Computed values

Compound  Space group  System  Method  Remark  Result
Rh4 Sn3 Sr2 Zn1  P-4m2  -  PBEsol  -  density of electronic states g(E) within roughly 0.4 eV on either side of the Fermi level 0.471 states/eV per atom; shear modulus (VRH average) 31.33 GPa; E_Hill 85.33 GPa; elastic modulus C11 142.0 GPa; elastic modulus C12 66.34 GPa; elastic modulus C13 92.80 GPa
Cl1 F7 H4 Na4  Cm  -  HSE06  -  computed bandgap 7.39 eV
As2 Pd1 Y1(101) surface  P4/nmm  11.1 Å thick layer  r2SCAN+D3(BJ)  doubtful: the cells may differ in a second way, such as a distortion that only some of them made, so their differences needn't come from the stated change  γ_surf 1.20 J/m2
C1 N2 Zr3  P-6m2  F on the N site (FN) (site 1 of 2), substituted fraction x = 1/12  BEEF-vdW  doubtful: it includes the strain energy of another functional's geometry  substitutional energy -0.63 eV
F6 Re1 Sr1(001) surface  Fm-3m  13.0 Å thick layer  HSE06  -  largest atomic spin magnetic moment 1.805 Bohr magnetons
Rb6Te5Se  P31m  -  SevenNet-0+D3(BJ) (machine-learned potential)  doubtful: it relaxed to a cell whose proportions differ from the given one's by over 8%  E_form -0.89 eV atom⁻¹
Mo2 S3 Te3 W1  Cm  -  r2SCAN+D3(BJ)  -  directionally averaged hole effective mass (harmonic mean) 0.912 mₑ
Al1 N1 O2 Zn2  Cmc2_1  -  MACE-MPA-0 (machine-learned potential)  -  E_form -1.58 eV atom⁻¹
Au1 Bi2 In6(110) surface  P2/m  7.6 Å thick layer  WC  -  work function φ 3.95 eV
MgCu2SiSe4  I-42m  -  PBEsol  -  bulk modulus K 68 GPa
Nb3Ge2  P4/mbm  (100) surface, 13.6 Å film  r²SCAN  -  work function φ 4.24 eV
Ba3CaTe4  P2/c  neutral Ba vacancy (site 2 of 3), 32-atom cell, from the pure elements  SevenNet-l3i5 (machine-learned potential)  -  E_form 4.23 eV
Ba2 Ge3 In1 Zn4  P-4m2  Si on the In site (SiIn), substituted fraction x = 1/4  HSE06  -  substitutional energy 0.39 eV
Al1 Fe1 Mg1 O4  Imma  -  rigid-ion Morse (force field)  not the ground state  bulk modulus K 205 GPa
monoclinic InVO4  C2/m  Ag on the In site (Ag_{In}) (site 2 of 2), substituted fraction x = 1/4  PBEsol  -  substitutional energy 5.18 eV
cubic Laves phase TaCr2  -  Mo on the Cr site (MoCr), substituted fraction x = 1/16  rMS-RPBEl  -  density of electronic states g(E) within roughly 0.4 eV on either side of the Fermi level 0.985 states/eV per atom
N1 Nb3 O2  P4/mmm  -  r²SCAN  -  crystal density 7.170 g/cc; mean NN distance 2.101 Å; average distance d_avg from O to the 4 nearest atoms 2.115 Å; average distance d_avg from N to the 4 nearest atoms 2.101 Å
Co1 Ge1 Sn1(110) surface  F-43m  18.7 Å thick layer  HSEsol  -  computed bandgap 0.00 eV
Fe5CoNi4  -  (110) film, about 8 Å thick ({310} on the underlying tetragonal axes), with Pt for the outermost Fe  v2-sregTM  -  density of electronic states g(E) within roughly 0.2 eV on either side of the Fermi level 0.816 states/eV per atom; spin polarization P close to the Fermi level -59.89 %; largest atomic spin magnetic moment 2.948 Bohr magnetons
As2 Cd1 Ge1  Fdd2  -  PET-MAD-S 1.6 (machine-learned potential)  -  average volume per atom 25.3 Å^3/atom
B20 PtAl  -  Mg on the Al site (MgAl), 12.5% Mg-doped  SCAN+rVV10  -  density of electronic states g(E) within roughly 0.4 eV on either side of the Fermi level 0.317 states/eV per atom
In1 Te1  R-3m  freestanding sheet, 3L  vdW-DF2  -  valence band maximum below the vacuum level 5.37 eV
GaSi3C3N  Pm  P substituting for C (site 2 of 3), 1 in 12  HSE06  -  computed largest spacing between adjacent energy levels near the Fermi level 3.261 eV; computed ε(lowest unoccupied) − ε(highest occupied) 0.000 eV
Nb2 Te6 Zr1  C2/m  -  r2SCAN+rVV10  doubtful: it includes the strain energy of another functional's geometry  E_form -0.65 eV atom⁻¹